First-principles data

formula  space group  theory  ΔH_f [eV/atom]
BeHgZnS3  P3m1  r²SCAN  -0.7